Simulation summary

r²SCAN on HSE06 geometries run on monoclinic ZrO₂ in P2₁/c, No. 14, Hf_{Zr}-La_{Zr} pair, charge 0, spin 1/2, about C1 symmetry, nucleus: Zr with 7 O at 2.03 to 2.33 Å, 3.9 Å from the atom with the most spin (remark: a lower, rearranged state exists; the isotropic part is numerically unsure by about 3 MHz; the isotropic part lacks core polarization; in a test radical the isotropic part was over 25% off the all-electron value) finished: isotropic ⁹¹Zr hyperfine coupling a = -3.34 MHz